| Crystal | Space group | Case | Method | Remark | Result | experiment |
|---|---|---|---|---|---|---|
| dititanium nitride (Ti₂N) | #162 | (112̄0) surface plane, 10.2 Å thin film | r2SCAN | - | surface energy 2.76 J/m2 | - |
| Li2NiO6I | R3 | Cu substituting for Ni, 1 in 4 | PBEsol | doubtful: the cell isn't fully relaxed | substitution energy E_sub 0.87 eV | - |
| Cs₂NbCl₄Br₂ | #139 | - | PET-OMat-S (machine-learned potential) | - | B0 8 GPa | - |
| majindeite (Mg₂Mo₃O₈) | - | Mg-site Mn (4-fold site), 1-in-4 replacement | r2SCAN+rVV10 | doubtful: this method may have relaxed the cell to another structure than the given one | highest spin magnetic moment among all atomic sites 4.064 Bohr magnetons | - |
| V₂WSi₆ | #21 | - | PBEsol | - | D(E) averaged from about 0.2 eV below to about 0.2 eV above EF 0.471 states/eV per atom; isotropic shear modulus μ (Hill approximation) 163.8 GPa; polycrystalline Young's modulus (Hill) 387.3 GPa; polycrystalline Poisson's ratio ν (Hill average) 0.182; longitudinal acoustic velocity (polycrystalline average) 8.013 km/s; speed of sound (shear waves, polycrystal) 4.995 km/s | - |
| Al₃PAsSb | #21 | neutral P antisite on the As site, 72-atom supercell, referenced to the pure elements | LDA | doubtful: it includes the strain energy of another functional's geometry | E_form -0.14 eV | - |
| Sr₅Ge₂Si | #140 | Si-site Pb, 1-in-4 replacement | PET-OMAD-S (machine-learned potential) | - | substitution energy E_sub -0.76 eV | - |
| barium aluminum sulfide (BaAl₂S₄) | #125 | (100) surface plane, 15.3 Å thin film | rev-vdW-DF2 | - | calculated smallest direct gap 3.220 eV | bulk BaAl2S4 (cubic, Pa-3): band gap = 4.1 eV |